Ti-for-Ir substitution at the Σ5 (310)[001] symmetric tilt grain boundary in IrAl of CsCl type, replacing iridium 1.3 Å from the grain-boundary plane, one solute atom for every 0.85 nm² / r2SCAN (remark: not checked against measurements) / segregation energy from a substitutional site in bulk IrAl (negative if bound) -0.98 eV